| compound | space group | functional | mean distance from Sr to its 12 nearest neighbours [Å] | mean distance from Ba to its 12 nearest neighbours [Å] |
|---|---|---|---|---|
| Ba2SrCa15 | C2/m | r2SCAN meta-GGA | 4.008 | 4.049 |